A neutral Si vacancy (site 2 of 2) in R8 Si (R-3) (under -1% of biaxial strain in the (0001) plane, 32-atom cell) was studied in GGA-PBEsol, where its calculated gap between filled and empty levels equals 0.000 eV.